Calculated properties

When iron incorporated on the aluminum sublattice (Fe_Al) in alpha-aluminum(III) oxide (R-3c, rhombohedral) (net spin 5 μB at charge 0 and 4 μB at charge -1) is calculated with DD-r2SCAN (remark: such values missed their lab check), the vertical emission energy if radiative (electron capture at charge 0) is 3.61 eV, the vertical photoionization energy (electron release from charge -1) is 6.03 eV, the vertical emission energy if radiative (hole capture at charge -1) is 4.12 eV and the vertical photoionization energy (hole release from charge 0) is 6.54 eV.
We ran HSE on Ca on Al's site in wurtzite AlN (P63mc) (net spin 2 μB at charge +1 and 1 μB at charge 0) (remark: such energies were too low in their lab check) and found that its vertical emission energy if radiative (electron capture at charge +1) is 4.44 eV and its vertical photoionization energy (hole release from charge +1) is 1.16 eV.
We ran HSE on Ga on Si's site next to a vacancy of Si in diamond cubic Si (Fd-3m) (net spin 0 μB at charge +1 and 1 μB at charge 0) (remark: such energies were too low in their lab check) and found that its vertical emission energy if radiative (electron capture at charge +1) is 0.71 eV, its vertical photoionization energy (electron release from charge 0) is 1.04 eV, its vertical emission energy if radiative (hole capture at charge 0) is 0.10 eV and its vertical photoionization energy (hole release from charge +1) is 0.42 eV.
We ran HISS on rhenium incorporated on the zirconium sublattice (Re_Zr) in monoclinic zirconium(IV) oxide (P21/c, monoclinic) (net spin 0 μB at charge -3 and 1 μB at charge -4, in a metastable form at charge -3) (remark: one charge is never the lowest (negative U); a lower electronic state was found; such values missed their lab check) and found that its vertical emission energy if radiative (electron capture at charge -3) is 0.25 eV and its vertical photoionization energy (electron release from charge -4) is 2.32 eV.
When the arsenic-hydrogen pair (As_Si–H_i) in alpha-quartz silicon(IV) oxide (P3221, trigonal) (net spin 0 μB at charge +2 and 1 μB at charge +1) is calculated with HISS (remark: it has rearranged away from the named sites; one charge is never the lowest (negative U); the pair isn't bound at some charges; such values missed their lab check), the vertical emission energy if radiative (electron capture at charge +2) is 1.75 eV and the vertical photoionization energy (hole release from charge +2) is 7.23 eV.
We ran r²SCAN on interstitial iron (Fe_i) in 4H-carborundum (P63mc, hexagonal) (net spin 0 μB at charge +2 and 1 μB at charge +1, in a metastable form at charge +1) (remark: such energies were too low in their lab check) and found that its vertical emission energy if radiative (electron capture at charge +2) is 1.32 eV, its vertical photoionization energy (electron release from charge +1) is 2.04 eV, its vertical emission energy if radiative (hole capture at charge +1) is 0.57 eV and its vertical photoionization energy (hole release from charge +2) is 1.29 eV.
When selenium incorporated on the oxygen sublattice (Se_O) in monoclinic hafnium(IV) oxide (on the O site with 3 Hf neighbours at a mean 2.08 Å, net spin 0 μB at charge +4 and 1 μB at charge +3, in a metastable form at charge +4) is calculated with r²SCAN (remark: it has rearranged away from the named sites; one charge is never the lowest (negative U); such energies were too low in their lab check), the vertical emission energy if radiative (electron capture at charge +4) is 1.87 eV.
When germanium incorporated on the nitrogen sublattice (Ge_N) in wurtzite gallium mononitride (P63mc, hexagonal) (net spin 0 μB at charge +5 and 1 μB at charge +4, in a metastable form at charge +5) is calculated with DD-r2SCAN (remark: it has rearranged away from the named sites; the same atoms are lower as another defect; one charge is never the lowest (negative U); an unsure charge correction; such values missed their lab check), the vertical emission energy if radiative (electron capture at charge +5) is 2.88 eV and the vertical photoionization energy (hole release from charge +5) is 0.81 eV.
When Cu on In's site in bixbyite In2O3 (Ia-3) (on the In site with 6 O neighbours at a mean 2.18 Å, net spin 2 μB at charge 0 and 1 μB at charge -1, in a metastable form at charge -1) is calculated with HSE (remark: the host also self-traps holes; such energies were too low in their lab check), the vertical emission energy if radiative (hole capture at charge -1) is 0.82 eV.
We ran HISS on carbon incorporated on the nitrogen sublattice (C_N) in beta-trisilicon tetranitride (P63/m, hexagonal) (on the N site with 3 Si neighbours at a mean 1.73 Å, net spin 0 μB at charge +1 and 1 μB at charge 0) (remark: such values missed their lab check) and found that its vertical emission energy if radiative (electron capture at charge +1) is 1.26 eV, its vertical photoionization energy (electron release from charge 0) is 6.57 eV, its vertical emission energy if radiative (hole capture at charge 0) is 0.05 eV and its vertical photoionization energy (hole release from charge +1) is 5.37 eV.
When interstitial cobalt (Co_i) in zincblende GeSi (F-43m, cubic) (an ordered alloy, net spin 2 μB at charge +1 and 3 μB at charge 0) is calculated with HISS (remark: such values missed their lab check), the vertical emission energy if radiative (electron capture at charge +1) is 0.06 eV, the vertical photoionization energy (electron release from charge 0) is 0.08 eV, the vertical emission energy if radiative (hole capture at charge 0) is 1.27 eV and the vertical photoionization energy (hole release from charge +1) is 1.29 eV.
When a substitutional iridium atom (Ir_Ge) in alpha-germanium (net spin 0 μB at charge +1 and 1 μB at charge 0) is calculated with HISS (remark: such values missed their lab check), the vertical emission energy if radiative (electron capture at charge +1) is 0.56 eV, the vertical photoionization energy (electron release from charge 0) is 0.82 eV, the vertical emission energy if radiative (hole capture at charge 0) is 0.24 eV and the vertical photoionization energy (hole release from charge +1) is 0.50 eV.